formula & space group & system & theory & remark & result \\
\hline
LiK2BiCl6 & R3 & - & r2SCAN & - & lowest optical phonon at the zone centre (negative if imaginary) 19.97 cm⁻¹; mean electronic relative permittivity 3.021; long-wavelength refractive index (mean over directions) 1.738; birefringence (extraordinary less ordinary index) -0.009 \\
orthorhombic PtRb$_{2}$Se$_{2}$ & Immm & - & r2SCAN & - & lowest optical phonon at the zone centre (negative if imaginary) 54.04 cm⁻¹; mean electronic relative permittivity 5.359; long-wavelength refractive index (mean over directions) 2.315 \\
trigonal Au$_{2}$MgBaSi$_{2}$ & P-3m1 & - & PBEsol & - & lowest optical phonon at the zone centre (negative if imaginary) 60.22 cm⁻¹; resistivity from phonons at 300 K (in the basal plane) 31.83 μΩ cm; electron-phonon coupling constant λ 0.913; electrons' mean free path at 300 K 5.015 nm \\
KScTe2 & P63/mmc & on the lattice of RbScTe2 & r2SCAN & - & lowest optical phonon at the zone centre (negative if imaginary) 26.21 cm⁻¹; mean electronic relative permittivity 6.859; long-wavelength refractive index (mean over directions) 2.619 \\
Sc2Te3 & R-3c & - & PET-MAD-S 1.6 (machine-learned potential) & - & lowest optical phonon at the zone centre (negative if imaginary) 57.13 cm⁻¹; mean lattice thermal conductivity at 300 K 3.692 W/(m K); lattice thermal conductivity across the c axis at 300 K 3.104 W/(m K); lattice thermal conductivity along the c axis at 300 K 4.869 W/(m K); mean lattice thermal conductivity at 300 K with a single isotope of each element 3.754 W/(m K) \\
InGaAl2N4 & P-42m & at 2.5 GPa & PBEsol & - & lowest optical phonon at the zone centre (negative if imaginary) 152.6 cm⁻¹; mean lattice thermal conductivity at 300 K 90.63 W/(m K); lattice thermal conductivity across the c axis at 300 K 98.36 W/(m K); lattice thermal conductivity along the c axis at 300 K 75.16 W/(m K); mean lattice thermal conductivity at 300 K with a single isotope of each element 92.70 W/(m K) \\
orthorhombic FeCaSrBaO$_{5}$ & Imm2 & external pressure of 4 GPa & r2SCAN & doubtful & lowest optical phonon at the zone centre (negative if imaginary) 91.13 cm⁻¹ \\
rhombohedral KTaF$_{6}$ (potassium hexafluorotantalate) & R-3 & - & PBEsol & - & lowest optical phonon at the zone centre (negative if imaginary) 20.49 cm⁻¹; mean electronic relative permittivity 1.731; long-wavelength refractive index (mean over directions) 1.316; birefringence (extraordinary less ordinary index) 0.000 \\
monoclinic CrTa$_{5}$ & C2/m & uniaxially strained by +2% along [001], zero transverse strain & PBEsol & - & lowest optical phonon at the zone centre (negative if imaginary) 98.33 cm⁻¹ \\
trigonal Zn$_{5}$MgSe$_{2}$Te$_{4}$ & P3m1 & - & PET-OMAD-S (machine-learned potential) & - & lowest optical phonon at the zone centre (negative if imaginary) 22.61 cm⁻¹; mean lattice thermal conductivity at 300 K 8.017 W/(m K); lattice thermal conductivity across the c axis at 300 K 8.917 W/(m K); lattice thermal conductivity along the c axis at 300 K 6.217 W/(m K); mean lattice thermal conductivity at 300 K with a single isotope of each element 8.276 W/(m K) \\
trigonal Zn$_{3}$HgCd$_{2}$Te$_{6}$ & P3m1 & - & MACE-MPA-0+D3(BJ) (machine-learned potential) & - & lowest optical phonon at the zone centre (negative if imaginary) 17.04 cm⁻¹ \\
InCrO2 & R-3m & +1.5% biaxial strain in the (11-20) plane, other dimensions held & r2SCAN & - & lowest optical phonon at the zone centre (negative if imaginary) 69.87 cm⁻¹ \\
Ga2AlIn2N5 & R3m & - & PBEsol & - & lowest optical phonon at the zone centre (negative if imaginary) 59.03 cm⁻¹ \\
hexagonal AlAgZr & P-6m2 & +1.5% axial strain in the [0001] direction & MACE-MPA-0 (machine-learned potential) & - & lowest optical phonon at the zone centre (negative if imaginary) 91.85 cm⁻¹ \\
O1-NiO2 & P-3m1 & +4.5% shear strain between [11-20] and [0001] & HSE06+D3 & - & lowest optical phonon at the zone centre (negative if imaginary) 574.0 cm⁻¹ \\
VGaRu2 & P4/mmm & - & r2SCAN & - & lowest optical phonon at the zone centre (negative if imaginary) 133.8 cm⁻¹ \\